Simulation summary

Task: estimate the r²SCAN result for F substituting for O in RuO2 in P42/mnm (1 in 16).
Answer: lattice parameter a 4.497 Å, cell length c 3.124 Å, average of the 3 shortest interatomic distances from the doping site 2.090 Å and volume change per atom 1.007 %

Task: estimate the PBE result for AgScS2 (11-20) in R3m (t_film = 3.8 Å).
Answer: E_surf 0.34 J/m²

Q: What does rSCAN give for Al2Ga4P3As3 in Cm (remark: doubtful: it includes the strain energy of another functional's geometry)?
A: The E_f is -0.54 eV/atom.

Q: What does PBE give for a neutral Zr vacancy in ZrCuSi2 in P4/nmm (32-atom cell, chemical potentials of the pure elements) (remark: doubtful: it includes the strain energy of another functional's geometry)?
A: The E_f is 4.40 eV.

Task: estimate the PET-OMAD-S (machine-learned potential) result for a neutral Hg vacancy in Cd2HgTe3 in I-4m2 (30-atom cell, from the pure elements).
Answer: E_f 1.61 eV

Q: What does PBE give for Sc2GeSiO7 in Cm?
A: The electron band mass is 2.34 mₑ.

Q: What does PBEsol give for Al3GaSb3Bi in Pmm2?
A: The direction-averaged hole mass mh (harmonic mean) is 0.091 mₑ, the Hill-averaged shear modulus GH is 27.84 GPa, the VRH-averaged elastic modulus E is 70.60 GPa, the maximum phonon frequency at Γ (simulation cell) is 323.1 cm⁻¹, the formation energy referenced to the Pmm2 phases of Ga4Sb3Bi and Al4Sb3Bi is 4.996 meV/atom and the Poisson's ratio (Hill) is 0.268.

Q: What does r²SCAN give for TiNbO4 in I-4m2?
A: The near-Fermi-level density of states (DOS, window half-width ≈ 0.2 eV) is 0.425 states/eV per atom, the DOS spin polarization near EF is 78.50 % and the maximum site-projected spin moment is 0.506 μB.

Q: What does PBE give for SnIn in C2/m?
A: The near-Fermi-level density of states (DOS, window half-width ≈ 0.2 eV) is 0.471 states/eV per atom and the average band velocity magnitude at EF is 12.99 10⁵ m/s.

Q: What does PET-OMAD-S+D3(BJ) (machine-learned potential) give for the (110) surface of NaAgO in I4/mmm (13.2 Å film)?
A: The E_surf is 0.64 J/m².

Q: What does LDA give for ZrN (10-10) in P6_3/mmc (t_film = 8.2 Å)?
A: The near-Fermi-level density of states (DOS, window half-width ≈ 0.2 eV) is 0.383 states/eV per atom.

Q: What does r²SCAN give for Na4Mg4SbP3 in Cm?
A: The direction-averaged hole mass mh (harmonic mean) is 0.351 mₑ and the formation energy referenced to the P63mc phases of NaMgP and NaMgSb is 22.35 meV/atom.

Q: What does MACE-MPA-0 (machine-learned potential) give for a neutral Cd-on-Zn antisite (site 2 of 4) in MgCdZn4O6 in Cm (36-atom cell, from the pure elements)?
A: The E_f is 0.95 eV.

Q: What does LDA give for CaI2 (001) in Pnnm (t_film = 6.8 Å)?
A: The valence band maximum below the vacuum level is 5.84 eV.

Task: estimate the HSE06@PBE result for the (11-20) surface of Cd2SeTe in P3m1 (8.9 Å film).
Answer: electron affinity 3.80 eV

Q: What does LDA give for MnP-type CrP in Pnma?
A: The theoretical energy band gap is 0.00 eV.

Q: What does GFN1-xTB (tight binding) give for Bi substituting for Sn in SnSi4C5 in P3m1 (1 in 4)?
A: The theoretical largest gap near EF is 1.336 eV and the theoretical HOMO-LUMO gap is 0.000 eV.

Task: estimate the r²SCAN result for TiAlSi in Pm.
Answer: near-Fermi-level density of states (DOS, window half-width ≈ 0.4 eV) 0.457 states/eV per atom and formation energy referenced to the Cmcm phases of TiSi2 and TiAl2 -28.13 meV/atom

Task: estimate the RPBE result for a substitutional Nb impurity at the Ti site in HfTiSi4 in F222 (sublattice concentration 1/6) (remark: doubtful: it includes the strain energy of another functional's geometry).
Answer: substitution energy -0.15 eV

Task: estimate the r2SCAN+rVV10 result for Hf2Sn2S3Se5 in Cm (remark: doubtful).
Answer: direction-averaged hole mass mh (harmonic mean) 0.628 mₑ

Q: What does PBE give for TaMoS4 in P-6m2 (remark: doubtful: it includes the strain energy of another functional's geometry)?
A: The E_f is -0.98 eV/atom.

Task: estimate the PBE result for Cd6S3Te2Se in P31m.
Answer: bulk modulus K 44 GPa

Q: What does rev-vdW-DF2 give for MnNi2Cl6 in C2/m?
A: The maximum site-projected spin moment is 4.411 μB.

Q: What does GW (G₀W₀@PBE) give for ScAlBr4Cl2 in P-1?
A: The theoretical energy band gap is 4.31 eV.

Task: estimate the PBEsol result for Ti2AlGaO6 in R3.
Answer: E_f -2.63 eV/atom

Q: What does PBE give for the (11-20) surface of BeTiB in P-6m2 (8.2 Å film)?
A: The E_surf is 3.32 J/m².

Task: estimate the LDA result for a neutral H vacancy (site 2 of 2) in KNaH2S2 in Pm (36-atom cell, from the pure elements) (remark: doubtful: it includes the strain energy of another functional's geometry).
Answer: E_f 1.82 eV

Task: estimate the PBE result for Pb6S3Se2Te in C2/m (remark: doubtful: it includes the strain energy of another functional's geometry).
Answer: E_f -0.50 eV/atom

Q: What does HSE06@PBE give for chalcopyrite CdSiAs2 (110) (t_film = 8.5 Å)?
A: The theoretical energy band gap is 1.45 eV.
As measured, bulk CdSiAs2 (chalcopyrite, I-42d) has a band gap of 1.6 eV (298 K).

Task: estimate the PET-OMat-S (machine-learned potential) result for Fe5Rh2Pd3 in P4/mmm.
Answer: volume 13.6 A^3/atom

Q: What does PBE+D3(BJ) give for Nb2SeS3Br4 in Cm?
A: The bulk modulus K is 26 GPa.

Task: estimate the vdW-DF-cx result for an ultrathin sheet of BeSiCS.
Answer: theoretical energy band gap 0.46 eV